* a-SiO2 (4.1 OH/nm²), reaction O-[C3H9Si]* + Ru(EtCp)2 → O-Ru(EtCp)* + [C3H9Si]EtCp (Ru(EtCp)2 = bis(ethylcyclopentadienyl)ruthenium) at a full inhibitor layer of (dimethylamino)trimethylsilane (bound by SiMe3(NMe2) + H* → SiC3H9* + C2H7N; 2.8 per nm²), 1.45 nm² supercell: optB88-vdW//r2SCAN+rVV10 (remark: not checked against measurements; from a constrained structure, not a true saddle; one patch of a glass that a learned potential made; the slab has a lower form) transition-state energy (relative to the separated reactants) 3.86 eV, activation barrier (from the adsorbed state) 4.73 eV
* clean (110) facet of W, reaction HfI4 → HfI4* (between the inhibitors) at a full inhibitor layer of (dimethylamino)trimethylsilane (bound by SiMe3(NMe2) → SiC5H14N* + ½ H2; 2.0 per nm²), 1.48 nm² supercell: r2SCAN+rVV10 (remark: not checked against measurements; the inhibitors move aside, over an unknown barrier; the top may be a constrained point on the way into the layer) transition-state energy (relative to the separated reactants) -0.34 eV, activation barrier (from the adsorbed state) 0.12 eV
* clean C54-TiSi2(001) surface, reaction [C4H9O3P]* + Ru(tmm)(CO)3 → [C4H9O3P]Ru(tmm)(CO)2* + CO (Ru(tmm)(CO)3 = tricarbonyl(trimethylenemethane)ruthenium) at a full inhibitor layer of butylphosphonic acid (bound by BuPO3H2 → PC4H10O3* + H*; 3.8 per nm²), 1.57 nm² supercell: optB88-vdW//r2SCAN+rVV10 (remark: not checked against measurements; the slab has a lower form) transition-state energy (relative to the separated reactants) 1.16 eV, activation barrier (from the adsorbed state) 2.10 eV, reaction energy (from the separated reactants to the adsorbed products) 0.99 eV, reaction energy (from the separated reactants to the separated products) 0.89 eV
* Si36N22C28H54 model of a-SiCN:H at 39 at% H, reaction Si-CH3 + CH3OH → Si-OCH3 + CH4 of one molecule with one Si-CH3 bond, for a single 1.86 Å bond selected for a low-lying final state, target Si attached to 1 H, 2 N and 1 C, leaving C to 3 H and 1 Si at 105°, 107° and 120° to the bond: r2SCAN on r2SCAN+rVV10 geometries (remark: barely checked against measurements; the glass is a bond-switching model; probably about 0.2 eV too low, to judge by coupled cluster on molecules) transition-state energy (relative to the free gas and the empty glass) 2.47 eV, activation barrier (from the molecule's lowest state beside the bond) 2.50 eV
* a-Al2O3 (7.2 OH/nm²), reaction butanal → butanal* (bound by its C and its O), 1.11 nm² supercell: optB88-vdW//r2SCAN+rVV10 (remark: r2SCAN+rVV10 missed its lab check on barriers; one patch of a glass that a learned potential made; the slab has a lower form) transition-state energy (relative to the separated reactants) -0.65 eV
* clean (0001) facet of Ru, reaction Hf(NMe2)4 → Hf(NMe2)3* + NMe2* (Hf(NMe2)4 = tetrakis(dimethylamido)hafnium) at a full inhibitor layer of CF3COOH (bound by CF3COOH → C2O2F3* + ½ H2; 6.3 per nm²), less one molecule per cell,, 1.57 nm² supercell: rev-vdW-DF2//r2SCAN+rVV10 (remark: not checked against measurements; the inhibitors move aside, over an unknown barrier) transition-state energy (relative to the separated reactants) 1.51 eV, shift of the transition-state energy by the inhibitor (inhibited less uninhibited surface, each at its best site) 4.07 eV, reaction energy (from the separated reactants to the adsorbed products) -0.29 eV
* TiN(111) + 1 ML O (next-layer N sites) + 1/3 ML H (on O), reaction O-H* + Si(nPr)(OMe)3 → O-Si(nPr)(OMe)2* + MeOH (Si(nPr)(OMe)3 = trimethoxy(propyl)silane), 0.93 nm² supercell: rev-vdW-DF2//r2SCAN+rVV10 (remark: r2SCAN+rVV10 missed its lab check on barriers) transition-state energy (relative to the separated reactants) -0.19 eV
* non-crystalline Si3N4 with 4.3 surface NH2 and 4.3 surface NH per square nanometer, reaction [C5H7O2]* + WCl5 → Cl* + [C5H7O2]WCl4 at a full inhibitor layer of acetylacetone (enol) (bound by Hacac + NH2* → C5H7O2* + NH3; 3.4 per nm²), 1.16 nm² supercell: HSE06-D3(BJ)//r2SCAN+rVV10 (remark: not checked against measurements; a higher saddle may lie on the way; from a constrained structure, not a true saddle; its edge-sharing tetrahedra may be unusually reactive; one patch of a glass that a learned potential made; the slab has a lower form) transition-state energy (relative to the separated reactants) 2.74 eV, activation barrier (from the adsorbed state) 4.40 eV